At the HSE06 level, oxygen vacancy (V_O) in the vicinity of the GeO2/Ge(111) interface (a-GeO2 side, 1.4 Å from interface 1, site with 2 Ge nearest neighbors) (remark: one site in one model; this method missed its lab check) shows an A_iso(73Ge) of the atom with the highest spin population, q = +1 of -620.2 MHz. At the HSE06 level, an O vacancy near the interface of HfO2 on Ge(001) (0.4 Å into the amorphous HfO2 from interface 1, the upper (001) face of Ge against HfO2, at a site bonded to 2 Ge + 1 Hf) (remark: one site in one model; this method missed its lab check) shows an A_iso(73Ge) of the atom with the highest spin population, q = -1 of -295.8 MHz. At the HSE06 level, Au on Si's site with added H near the interface of SiO2 on Si0.75Ge0.25(001) strained to Si (Si0.75Ge0.25 side of interface 1, d = 3.6 Å) (remark: one site in one model; this method missed its lab check) shows an A_iso(73Ge) of the atom with the highest spin population, q = -1 of -58.2 MHz.